Computed values

Co_6 cluster on low-cristobalite SiO2(101) with 4.9 single silanol groups per square nanometre, most stable configuration found, no reaction with the surface | r2SCAN+rVV10 (remark: this method missed its lab check; may include a change of the surface itself; a much lower form may have been missed; rests on an intact structure that is metastable against reacting with the surface; the flat form may be barely stable, or a saddle; the flat form isn't level; the reference is hcp Co, though this method puts fcc lower) | excess energy per atom relative to the bulk metal 2.23 eV
palladium cluster containing 5 atoms, supported on platinum(111), most stable configuration found, no reaction with the surface | r2SCAN+rVV10 (remark: this method missed its lab check; the program warned about an electronic state; this method wrongly makes the bulk metal magnetic) | excess energy per atom relative to the bulk metal 0.43 eV